rev-vdW-DF2 predicts that cyclo[CH(SiI)CHCHCHCH](ads) on NbSi2(10-12), Si-terminated has a Bader charge on the adsorbate (net) of -1.55 e, a ΔΦ (after minus before adsorption) at one adsorbate per 1.53 nm² of -0.28 eV and a highest harmonic wavenumber of the adsorbate of 3115 cm⁻¹.

r2SCAN+rVV10 gives ClF3 on amorphous Al2O3 (7.2 F per nm²) (0.90 intact molecules per nm²) (remark: partly dissociated, with a bond stretched by over 18%; one small patch, and a learned potential made the glass; the surface is metastable, as it has a lower form; a bond of the surface opens) a Bader charge on the adsorbate (net, positive for electron loss) of -0.10 e and an adsorbate-induced shift of the vacuum level of -0.43 eV.

rev-vdW-DF2 gives SiH/C54-TiSi2(111) (Si-terminated, Si precoverage 17.6 nm⁻²) (A = 1.36 nm²) (remark: the surface itself rearranges; the layer rearranges into a lower form than its reference; an adsorbed state may be short-lived; the layer has a lower arrangement that the search missed; the search may have missed a lower arrangement of the layer) a Bader charge on the adsorbate (net) of 0.11 e, a ΔΦ_ads of -0.16 eV and a highest harmonic wavenumber of the adsorbate of 2104 cm⁻¹.

r2SCAN+rVV10 gives SiF2 adsorbed on Si0.5Ge0.5(100)-(2×1), with one H on each dimer atom (coverage 0.82 per nm², intact) (remark: one random arrangement of the alloy; at best metastable, as a reacted form is lower in r2SCAN+rVV10) a Bader charge on the adsorbate (net, positive for electron loss) of -0.07 e and an adsorbate-induced shift of the vacuum level of 0.15 eV.

r2SCAN+rVV10 predicts that ZnMe2 adsorbed on bare RuAl(110) (1.00 intact molecules per nm²) (remark: at best metastable, as a reacted form is lower in r2SCAN+rVV10) has a Bader charge on the adsorbate (net, positive for electron loss) of -0.10 e and a change in work function on adsorption (ΔΦ) of -0.43 eV.

r2SCAN+rVV10 predicts that Hf(OtBu)4 adsorbed on Ru(0001), with a full layer of H in fcc hollows (coverage 0.63 per nm², intact) has a Bader charge on the adsorbate (net, positive for electron loss) of -0.04 e and a change in work function on adsorption (ΔΦ) of -0.04 eV.

rev-vdW-DF2 gives Mo(HN(CH3)2)(NH) adsorbed on Mo/N-terminated β-Mo2N(001) a Bader charge on the adsorbate (net) of -0.13 e, a ΔΦ (after minus before adsorption) at one adsorbate per 1.08 nm² of -1.11 eV and a highest harmonic wavenumber of the adsorbate of 3393 cm⁻¹.

rev-vdW-DF2 predicts that CH2C(O)CHCHCH adsorbed on Mo(110) has a Bader charge on the adsorbate (net) of -1.79 e, a ΔΦ (after minus before adsorption) at one adsorbate per 1.12 nm² of -0.53 eV and a highest harmonic wavenumber of the adsorbate of 3070 cm⁻¹.

rev-vdW-DF2 predicts that ScCl3 on the Al-precovered (16.4 atoms nm⁻²), Al/Sc-terminated Al3Sc(111) surface (A = 1.16 nm²) (remark: the surface itself rearranges) has a Bader charge on the adsorbate (net) of -0.87 e, a ΔΦ_ads of 0.24 eV and a highest harmonic wavenumber of the adsorbate of 284 cm⁻¹.

rev-vdW-DF2 predicts that SiClI on Ru/Si-terminated RuSi(110) (CsCl prototype) has a Bader charge on the adsorbate (net) of 0.11 e, a ΔΦ (after minus before adsorption) at one adsorbate per 0.97 nm² of 0.31 eV and a highest harmonic wavenumber of the adsorbate of 493 cm⁻¹.

rev-vdW-DF2 gives SiH3 adsorbed on (111)-oriented, Ni/Si-terminated NiSi after prior adsorption of 5.2 CH3 per nm² (A = 1.16 nm²) a Bader charge on the adsorbate (net) of -0.07 e, a ΔΦ_ads of -0.01 eV and a highest harmonic wavenumber of the adsorbate of 2126 cm⁻¹.

rev-vdW-DF2 gives CHCHC adsorbed on CH3C-precovered Rh(111) with 4.0 CH3C per nm² (A = 1.01 nm²) a Bader charge on the adsorbate (net) of -0.54 e, a ΔΦ_ads of -0.20 eV and a highest harmonic wavenumber of the adsorbate of 2996 cm⁻¹.

r2SCAN+rVV10 predicts that TeEt2 adsorbed on bare Cu(111) (1.14 intact molecules per nm²) has a Bader charge on the adsorbate (net, positive for electron loss) of 0.18 e and a change in work function on adsorption (ΔΦ) of -1.40 eV.

r2SCAN+rVV10 predicts that EtOH adsorbed on fluorinated monoclinic HfO2(001), with 7.6 bridging F per nm² (0.95 intact molecules per nm²) (remark: one of several forms of this termination; the surface is metastable, as it has a lower form) has a Bader charge on the adsorbate (net, positive for electron loss) of 0.07 e and an adsorbate-induced shift of the vacuum level of -0.75 eV.

rev-vdW-DF2 predicts that CH2CCHCC adsorbed on Al/Ni-terminated NiAl(110) has a Bader charge on the adsorbate (net) of -2.24 e, a ΔΦ (after minus before adsorption) at one adsorbate per 0.94 nm² of -0.39 eV and a highest harmonic wavenumber of the adsorbate of 3051 cm⁻¹.

rev-vdW-DF2 gives Si-terminated hexagonal MoSi2(10-11) with adsorbed SiBrCH3 (remark: some starts fell apart, so it may be short-lived) a Bader charge on the adsorbate (net) of -0.03 e, a ΔΦ (after minus before adsorption) at one adsorbate per 1.07 nm² of -0.17 eV and a highest harmonic wavenumber of the adsorbate of 3032 cm⁻¹.

rev-vdW-DF2 predicts that CH3CH(CH3)NC(CH3)N adsorbed on Co/Si-terminated CoSi(100) has a Bader charge on the adsorbate (net) of -1.18 e, a ΔΦ (after minus before adsorption) at one adsorbate per 1.17 nm² of -0.78 eV and a highest harmonic wavenumber of the adsorbate of 3033 cm⁻¹.

r2SCAN+rVV10 predicts that trimethyl(pyrrolidino)silane adsorbed on amorphous SiO2 with 2.1 OSiMe3 and 2.1 OH per nm² (coverage 0.69 per nm², intact) (remark: one small patch, and a learned potential made the glass; the surface is metastable, as it has a lower form) has a Bader charge on the adsorbate (net, positive for electron loss) of 0.01 e and an adsorbate-induced shift of the vacuum level of 0.16 eV.

r2SCAN+rVV10 gives Hf(NMe2)4 adsorbed on a free monolayer of h-BN (0.74 intact molecules per nm²) a Bader charge on the adsorbate (net, positive for electron loss) of 0.01 e and an adsorbate-induced shift of the vacuum level of -0.02 eV.

rev-vdW-DF2 predicts that the Ta(CH3)NCl2 adsorbate on an ε-TaN(10-11) slab with N termination has a Bader charge on the adsorbate (net) of -0.98 e, a ΔΦ (after minus before adsorption) at one adsorbate per 1.12 nm² of 0.11 eV and a highest harmonic wavenumber of the adsorbate of 2992 cm⁻¹.

r2SCAN+rVV10 gives dicobalt hexacarbonyl tert-butylacetylene adsorbed on a free sheet of graphene (0.77 intact molecules per nm²) a Bader charge on the adsorbate (net, positive for electron loss) of -0.03 e and a change in work function on adsorption (ΔΦ) of 0.27 eV.

rev-vdW-DF2 predicts that CCHCHCHCC adsorbed on the Ir (111) facet has a Bader charge on the adsorbate (net) of -0.61 e, a ΔΦ (after minus before adsorption) at one adsorbate per 1.03 nm² of -0.92 eV and a highest harmonic wavenumber of the adsorbate of 3094 cm⁻¹.

rev-vdW-DF2 gives CCHCHCHC adsorbed on Sc/Si-terminated ScSi(010) (axes c < a < b) a Bader charge on the adsorbate (net) of -3.20 e, a ΔΦ (after minus before adsorption) at one adsorbate per 1.16 nm² of 0.35 eV and a highest harmonic wavenumber of the adsorbate of 3042 cm⁻¹.

r2SCAN+rVV10 predicts that ZrCl4 on fluorinated β-Ga2O3(010) (2.9 terminal F and 8.7 bridging F per nm²) (0.73 intact molecules per nm²) (remark: the surface is metastable, as it has a lower form; a bond of the surface opens) has a Bader charge on the adsorbate (net, positive for electron loss) of 0.37 e and an adsorbate-induced shift of the vacuum level of 0.10 eV.

rev-vdW-DF2 gives Ti(CH2)(CH3) adsorbate on Al3Ti(110), Al-terminated a Bader charge on the adsorbate (net) of -1.21 e, a ΔΦ (after minus before adsorption) at one adsorbate per 1.4 nm² of -0.40 eV and a highest harmonic wavenumber of the adsorbate of 3000 cm⁻¹.

r2SCAN+rVV10 gives hexafluorobutadiene adsorbed on bare Ni(111) (coverage 1.20 per nm², intact) a Bader charge on the adsorbate (net, positive for electron loss) of -1.02 e, a change in work function on adsorption (ΔΦ) of 0.90 eV and a size of the Hirshfeld-partitioned spin moment on the adsorbed species of 0.10 μB.

r2SCAN+rVV10 gives SiH2(NEt2)2 adsorbed on Si(111), with one H on each top Si atom (coverage 0.65 per nm², intact) a Bader charge on the adsorbate (net, positive for electron loss) of -0.02 e and an adsorbate-induced shift of the vacuum level of 0.15 eV.

r2SCAN+rVV10 gives pyrrole adsorbed on W(110), with half a layer of O in threefold hollows (2×1) (coverage 0.88 per nm², intact) a Bader charge on the adsorbate (net, positive for electron loss) of 0.18 e and a change in work function on adsorption (ΔΦ) of -0.84 eV.

rev-vdW-DF2 gives Hf(CH3)Cp adsorbed on Hf/N-terminated HfN(100) (remark: the program warned about an electronic state) a Bader charge on the adsorbate (net) of -0.15 e, a ΔΦ (after minus before adsorption) at one adsorbate per 1.03 nm² of 0.14 eV and a highest harmonic wavenumber of the adsorbate of 3150 cm⁻¹.

rev-vdW-DF2 gives AlF2 on the Al/Rh-terminated (110) surface of RhAl a Bader charge on the adsorbate (net) of 0.28 e, a ΔΦ (after minus before adsorption) at one adsorbate per 1.01 nm² of 0.59 eV and a highest harmonic wavenumber of the adsorbate of 821 cm⁻¹.

r2SCAN+rVV10 predicts that HfCp(NMe2)3 adsorbed on bare Ta(110) (0.81 intact molecules per nm²) has a Bader charge on the adsorbate (net, positive for electron loss) of -0.76 e and a change in work function on adsorption (ΔΦ) of -1.88 eV.

r2SCAN+rVV10 predicts that NH3 adsorbed on clean tetragonal W2N(001) (β-Mo2N type) (0.68 intact molecules per nm²) (remark: the surface is metastable, as it has a lower form) has a Bader charge on the adsorbate (net, positive for electron loss) of 0.07 e and a change in work function on adsorption (ΔΦ) of -0.48 eV.